At the HSE06 hybrid DFT level, HfSTe (F$\bar{4}$3m, no. 216) shows a volume of 28.2 Å³/atom.